Calculated properties

Compound & Space group & Method & Result \\
\hline
RbBa3TaO6 & R-3c & r2SCAN & mean atoms-in-molecules (AIM) charge on Rb 0.79 e; mean atoms-in-molecules (AIM) charge on Ba 1.56 e; mean atoms-in-molecules (AIM) charge on Ta 2.90 e; mean atoms-in-molecules (AIM) charge on O -1.39 e \\
VFe2 & I4/mmm & r2SCAN & mean atoms-in-molecules (AIM) charge on V 0.82 e; mean atoms-in-molecules (AIM) charge on Fe -0.41 e \\
TiCo4Ga & F-43m & r2SCAN & mean atoms-in-molecules (AIM) charge on Ti 1.41 e; mean atoms-in-molecules (AIM) charge on Co -0.37 e; mean atoms-in-molecules (AIM) charge on Ga 0.05 e \\
Y5Sn3S & P6_3/mcm & r2SCAN & mean atoms-in-molecules (AIM) charge on Y 1.58 e; mean atoms-in-molecules (AIM) charge on Sn -2.11 e; mean atoms-in-molecules (AIM) charge on S -1.56 e \\
Y2PoS2 & P-3m1 & r2SCAN+rVV10 & mean atoms-in-molecules (AIM) charge on Y 1.97 e; mean atoms-in-molecules (AIM) charge on Po -1.24 e; mean atoms-in-molecules (AIM) charge on S -1.35 e \\
LaPt5Ga2 & Immm & r2SCAN & mean atoms-in-molecules (AIM) charge on La 1.73 e; mean atoms-in-molecules (AIM) charge on Pt -0.63 e; mean atoms-in-molecules (AIM) charge on Ga 0.70 e \\
Hf2Rh9Sn & P4/mmm & r2SCAN & mean atoms-in-molecules (AIM) charge on Hf 1.80 e; mean atoms-in-molecules (AIM) charge on Rh -0.50 e; mean atoms-in-molecules (AIM) charge on Sn 0.89 e \\
NbRu2Cu & P4/mmm & r2SCAN & mean atoms-in-molecules (AIM) charge on Nb 1.30 e; mean atoms-in-molecules (AIM) charge on Ru -0.56 e; mean atoms-in-molecules (AIM) charge on Cu -0.19 e \\
La2Pt3GaGe4 & P-4m2 & r2SCAN & mean atoms-in-molecules (AIM) charge on La 1.62 e; mean atoms-in-molecules (AIM) charge on Pt -1.24 e; mean atoms-in-molecules (AIM) charge on Ga 0.11 e; mean atoms-in-molecules (AIM) charge on Ge 0.09 e \\
Fe2Al & Cmcm & r2SCAN & mean atoms-in-molecules (AIM) charge on Fe -0.67 e; mean atoms-in-molecules (AIM) charge on Al 1.34 e \\
AlP3N3Cl9 & Pmn21 & r2SCAN+rVV10 & mean atoms-in-molecules (AIM) charge on Al 2.47 e; mean atoms-in-molecules (AIM) charge on P 3.35 e; mean atoms-in-molecules (AIM) charge on N -2.15 e; mean atoms-in-molecules (AIM) charge on Cl -0.67 e \\
Sr2Rh2Ge & Fdd2 & r2SCAN & mean atoms-in-molecules (AIM) charge on Sr 1.29 e; mean atoms-in-molecules (AIM) charge on Rh -1.13 e; mean atoms-in-molecules (AIM) charge on Ge -0.33 e \\
K2NiF4-type Rb2ZnF4 & - & r2SCAN & mean atoms-in-molecules (AIM) charge on Rb 0.90 e; mean atoms-in-molecules (AIM) charge on Zn 1.50 e; mean atoms-in-molecules (AIM) charge on F -0.82 e \\
CsNpTaO6 & Imma & r2SCAN+U & mean atoms-in-molecules (AIM) charge on Cs 0.92 e; mean atoms-in-molecules (AIM) charge on Np 2.90 e; mean atoms-in-molecules (AIM) charge on Ta 3.06 e; mean atoms-in-molecules (AIM) charge on O -1.15 e \\
Ag5S2F2 & C2/m & r2SCAN & mean atoms-in-molecules (AIM) charge on Ag 0.55 e; mean atoms-in-molecules (AIM) charge on S -0.61 e; mean atoms-in-molecules (AIM) charge on F -0.76 e \\
La2Rh2Pd4B & P4/mmm & r2SCAN & mean atoms-in-molecules (AIM) charge on La 1.49 e; mean atoms-in-molecules (AIM) charge on Rh -0.54 e; mean atoms-in-molecules (AIM) charge on Pd -0.47 e; mean atoms-in-molecules (AIM) charge on B -0.04 e \\